DFT results

rock-salt MgO with 1 Ge for Mg and 1 Mg vacancy in 16 formula units (lowest arrangement found, stress-free, space group I4/mmm) was studied in r2SCAN+rVV10 (remark: not checked against measurements), where its average length of the bonds to magnesium equals 2.087 angstrom, its minimum bond length around Mg equals 1.964 angstrom, its effective co-ordination number of magnesium equals 5.9, its maximum displacement of magnesium atoms from their ideal sites equals 0.09 angstrom, its average length of the bonds to germanium equals 1.919 angstrom and its minimum bond length around Ge equals 1.859 angstrom.

rock-salt MgO with 2 Sc for Mg and 1 Mg vacancy in 16 formula units (lowest arrangement found, stress-free, space group Fmm2) was studied in r2SCAN+rVV10 (remark: not checked against measurements), where its average length of the bonds to magnesium equals 2.102 angstrom, its minimum bond length around Mg equals 1.970 angstrom, its effective co-ordination number of magnesium equals 5.9, its maximum displacement of magnesium atoms from their ideal sites equals 0.12 angstrom, its average length of the bonds to scandium equals 2.088 angstrom and its minimum bond length around Sc equals 2.031 angstrom.